orthorhombic Ta2W3C5 in Amm2 | r2SCAN | density of states N(E) averaged over approximately EF ± 0.4 eV: 0.482 states/eV per atom
Pt2Pd2Sn, (100)-cut slab, ~9 Å slab cut parallel to {100} of the tetragonal parent structure, with Ni occupying the outermost Pd sites | HSE06 | net magnetic moment μ: 0.14 μB/atom
rhombohedral SrGe2As2 in R-3m, 2D sheet, 3-layer stack | HSEsol | IP: 4.04 eV
Cs3CdH5 in I4/mcm, Ba substituting for Cs (8-fold site), 1 in 24 | r2SCAN | unit cell dimension a: 8.373 Å | lattice constant c: 12.61 Å | mean distance between the dopant and its 8 nearest neighbours: 2.839 Å | relative change in volume per atom: -0.816 %
tetragonal Na2CdTiO4 in I-4 | r2SCAN | mean atomic volume: 15.0 Å3/atom
rhombohedral V3PO7 in R3m | PBEsol | mean atomic volume: 11.5 Å3/atom
cubic Fe7InN2 in Fm-3m | PBEsol+DMFT | largest local d moment surviving at long times in the paramagnet: 2.802 μB | maximum instantaneous local moment of a d shell: 2.942 μB
orthorhombic ordered CaPdAl2Si0.5Ge0.5 in Amm2 | r2SCAN | mean atomic volume: 18.7 Å3/atom
tetragonal perovskite KNbO3 | revM06 | calculated largest eigenvalue gap in the neighborhood of the Fermi level: 5.011 eV | calculated E_LUMO − E_HOMO: 5.011 eV
tetragonal TaMoN in P4/nmm, Re atom occupying a Ta lattice site (ReTa), 1 in every 8 substituted | r2SCAN | ΔE_sub: 3.43 eV
BaAgSF in P4/nmm, (100) surface, 16.8 Å film | PBEsol | IP: 4.01 eV
monoclinic ScAu5 in C2/m | PBEsol (remark: without LO-TO splitting) | highest-frequency Γ mode without LO–TO splitting: 212 cm^-1